DFT results

NbNi3Se5 (P21/m) / r2SCAN+rVV10 / theoretical density: 6.68 g/cm^3 / ΔE vs. competing phases: 57 meV/atom / cohesive energy: 4.42 eV/atom / DOS at EF: 0.56 per eV per atom
Cu₂PtSi (Pmmn) / r2SCAN / theoretical density: 11.53 g/cm^3 / ΔE vs. competing phases: 56 meV/atom / cohesive energy: 4.82 eV/atom / DOS at EF: 0.26 per eV per atom
WBe₂C₂ (P6₃/mmc) / r2SCAN / theoretical density: 9.24 g/cm^3 / ΔE vs. competing phases: 12 meV/atom / cohesive energy: 6.39 eV/atom / DOS at EF: 0.06 per eV per atom
GeTeS (I4/mmm) / r2SCAN+rVV10 / theoretical density: 4.72 g/cm^3 / ΔE vs. competing phases: 206 meV/atom / cohesive energy: 3.23 eV/atom / DOS at EF: 0.28 per eV per atom; vs observed: GeTeS (β): density = 4.7 g/cm³ (after shock compression)
PtSi2As4 (P1), no spin / r2SCAN+rVV10 / theoretical density: 6.18 g/cm^3 / cohesive energy: 4.30 eV/atom
Zn₃O₂S (Cc) / r2SCAN+rVV10 / theoretical density: 5.21 g/cm^3 / ΔE vs. competing phases: 66 meV/atom / cohesive energy: 3.67 eV/atom
ordered MgSe₀.₆S₀.₄ (C2/m) / r2SCAN+rVV10 / theoretical density: 3.66 g/cm^3 / ΔE vs. competing phases: 12 meV/atom / cohesive energy: 3.89 eV/atom
NaCaCrVO4 (P2/m) / r2SCAN / theoretical density: 4.41 g/cm^3 / ΔE vs. competing phases: 53 meV/atom / cohesive energy: 5.32 eV/atom
MgGeBi₂ (P4̄m2) / r2SCAN+rVV10 / theoretical density: 7.57 g/cm^3 / ΔE vs. competing phases: 224 meV/atom / cohesive energy: 2.65 eV/atom / DOS at EF: 0.41 per eV per atom
NiAs-type titanium(II) selenide (P6₃/mmc) / r2SCAN / theoretical density: 5.83 g/cm^3 / ΔE vs. competing phases: 34 meV/atom / cohesive energy: 4.85 eV/atom / DOS at EF: 0.57 per eV per atom
MgTa (P4/nmm) / r2SCAN / theoretical density: 8.50 g/cm^3 / ΔE vs. competing phases: 89 meV/atom / cohesive energy: 4.75 eV/atom / DOS at EF: 0.56 per eV per atom
InMoN₂ (P6₃/mmc) / r2SCAN / theoretical density: 7.70 g/cm^3 / ΔE vs. competing phases: 117 meV/atom / cohesive energy: 4.65 eV/atom / DOS at EF: 0.54 per eV per atom
IrSF (P4₂mc) / r2SCAN+rVV10 / theoretical density: 9.31 g/cm^3 / ΔE vs. competing phases: 130 meV/atom / cohesive energy: 4.73 eV/atom
Ta₃Ni₄Sn₄ (I4̄2m) / r2SCAN / theoretical density: 10.00 g/cm^3 / ΔE vs. competing phases: 59 meV/atom / cohesive energy: 5.23 eV/atom / DOS at EF: 0.59 per eV per atom
Ge₂MoO₇ (P2₁) / r2SCAN+rVV10 / theoretical density: 4.53 g/cm^3 / ΔE vs. competing phases: 168 meV/atom / cohesive energy: 5.22 eV/atom
MnRuO4 (I41md) / r2SCAN / theoretical density: 6.16 g/cm^3 / cohesive energy: 5.08 eV/atom / DOS at EF: 0.146 per eV per atom
SrBeI4 (I41/a) / r2SCAN / theoretical density: 4.61 g/cm^3 / ΔE vs. competing phases: 71 meV/atom / cohesive energy: 3.01 eV/atom
TiTe3 (P21/m) / r2SCAN+rVV10 / theoretical density: 6.56 g/cm^3 / ΔE vs. competing phases: 40 meV/atom / cohesive energy: 3.69 eV/atom / DOS at EF: 0.34 per eV per atom
BaP (P-62m) / r2SCAN+rVV10 / theoretical density: 4.23 g/cm^3 / ΔE vs. competing phases: 3 meV/atom / cohesive energy: 4.13 eV/atom
Cu₂ZrO₄ (P1̄) / r2SCAN / theoretical density: 6.09 g/cm^3 / ΔE vs. competing phases: 38 meV/atom / cohesive energy: 5.55 eV/atom
InGaSbAs (P3m1) / r2SCAN+rVV10 / theoretical density: 5.56 g/cm^3 / ΔE vs. competing phases: 138 meV/atom / cohesive energy: 3.07 eV/atom / DOS at EF: 0.09 per eV per atom
CdInBiTe (P2/m) / r2SCAN+rVV10 / theoretical density: 6.68 g/cm^3 / cohesive energy: 2.45 eV/atom / DOS at EF: 0.003 per eV per atom
CmPS₃ (P2₁/c) / r2SCAN+rVV10 / theoretical density: 5.68 g/cm^3 / ΔE vs. competing phases: 199 meV/atom / cohesive energy: 4.50 eV/atom
Mn₂GeC (P6₃/mmc) / PBEsol / theoretical density: 7.56 g/cm^3 / ΔE vs. competing phases: 10 meV/atom / DOS at EF: 0.06 per eV per atom
Ca5GeP2 (I-4m2) / r2SCAN / theoretical density: 2.24 g/cm^3 / ΔE vs. competing phases: 126 meV/atom / cohesive energy: 3.61 eV/atom
Ca₂ZnP₂ (Cmc2₁) / r2SCAN / theoretical density: 3.14 g/cm^3 / ΔE vs. competing phases: -65 meV/atom / cohesive energy: 3.65 eV/atom
XeBr2 (P4/m) / r2SCAN+rVV10 / theoretical density: 3.82 g/cm^3 / cohesive energy: 1.03 eV/atom
Y₆Co₁₃Cu₅ (Amm2) / r2SCAN / theoretical density: 7.54 g/cm^3 / ΔE vs. competing phases: 33 meV/atom / cohesive energy: 4.52 eV/atom / DOS at EF: 0.49 per eV per atom
Cd3InCr8AsSe3S12 (P1) / r2SCAN / theoretical density: 4.60 g/cm^3 / ΔE vs. competing phases: 24 meV/atom / cohesive energy: 3.75 eV/atom
ordered SnSe₀.₁₂₅S₀.₈₇₅ (R3) / r2SCAN+rVV10 / theoretical density: 4.95 g/cm^3 / ΔE vs. competing phases: 54 meV/atom / cohesive energy: 3.71 eV/atom
TaAu2 (I4/mmm) / r2SCAN / theoretical density: 18.09 g/cm^3 / ΔE vs. competing phases: 22 meV/atom / cohesive energy: 5.01 eV/atom / DOS at EF: 0.38 per eV per atom
Hf₂TaC (P1̄) / r2SCAN / theoretical density: 13.60 g/cm^3 / ΔE vs. competing phases: 51 meV/atom / cohesive energy: 7.61 eV/atom / DOS at EF: 0.65 per eV per atom